First-principles data

HfZrPtSe6 [P3m1], +3.38% shear strain between [11-20] and [1-100] by HSEsol => computed E<sub>g</sub>^dir 1.237 eV